Simulation summary

At the r²SCAN level, solute Ca atoms in hafnium carbide (HfC) (space group Fm3̄m) (chemical potentials bounded by the elemental phases or spontaneous vacancy formation, competing compounds not considered) (remark: this method missed its lab check; this route is in doubt) shows an equilibrium E_a for Hf-vacancy-assisted diffusion from the ground-state site, Hf-rich of 11.89 eV and an equilibrium activation energy Q for diffusion via Hf vacancies in the C-rich limit, measured from its lowest-energy site of 10.45 eV. At the optB86b-vdW on r2SCAN geometries level, solute Sn atoms in hafnium diboride (HfB₂) (space group P6/mmm) (chemical potentials bounded by the elemental phases or spontaneous vacancy formation, competing compounds not considered) (remark: the same calculation in r2SCAN missed its lab check; may not be converged with the cell's size; this route is in doubt) shows an equilibrium E_a for Hf-vacancy-assisted diffusion from the ground-state site, Hf-rich of 10.44 eV and an equilibrium activation energy Q for diffusion via Hf vacancies in the B-rich limit, measured from its lowest-energy site of 6.63 eV.